Al7BN8 (Cm), interstitial K, an ordered alloy / r2SCAN / distance from the K atom to its nearest neighbour, N (charge +1): 2.29 Å
GaAl7N8 (Cm), K on Al's site, an ordered alloy, on the 2a site with 4 N neighbours at a mean 1.90 Å / HSE06 / distance from the K atom to its nearest neighbour, N (charge +2): 2.34 Å / displacement of the K atom from the lattice site (charge +2): 0.02 Å / distance from the K atom to its nearest neighbour, N (charge +1): 2.34 Å / displacement of the K atom from the lattice site (charge +1): 0.08 Å / distance from the K atom to its nearest neighbour, N (charge 0): 2.32 Å / displacement of the K atom from the lattice site (charge 0): 0.17 Å